BaNi2Ga2 [#139]
functional: DFT-PBEsol
compression modulus: 66 GPa

MgHfAs2 [#166]
functional: DFT-PBEsol
compression modulus: 85 GPa

Ti5Ta [#10]
functional: DFT-PBEsol
remark: doubtful: it relaxed to a cell whose proportions differ from the given one's by over 8%
compression modulus: 129 GPa

GaBi2 [#139]
functional: DFT-PBEsol
compression modulus: 47 GPa

Li2InSbSe4 [#119]
functional: DFT-PBEsol
compression modulus: 47 GPa

Sr2FeRuO6 [#225]
functional: DFT-r2SCAN
compression modulus: 171 GPa

Hg4SSe3 [Amm2]
functional: DFT-PBEsol
compression modulus: 53 GPa

Cs2GeBr6 [Fm-3m]
functional: DFT-PBEsol
compression modulus: 11 GPa

CaIn3Bi2 [#15]
functional: DFT-PBEsol
compression modulus: 40 GPa

Y6Bi5Te [#12]
functional: SevenNet-0 (machine-learned potential)
compression modulus: 55 GPa

K2TiBr4I2 [#12]
functional: DFT-PBEsol
compression modulus: 11 GPa

CaHfIrGa [#216]
functional: DFT-PBEsol
compression modulus: 134 GPa